Calculated properties

Calculations on a (11-20)-oriented R8 Ge surface (R-3) (H-terminated 17.5 Å slab) with DFT-LDA yield a work function of 4.40 eV. Calculations on a neutral molybdenum vacancy (V<sub>Mo</sub>) in 2H-MoSe<sub>2</sub> (molybdenum-rich, 24 atoms/cell) with r²SCAN+rVV10 (remark: doubtful: it includes the strain energy of another functional's geometry) yield a formation energy of 5.55 eV.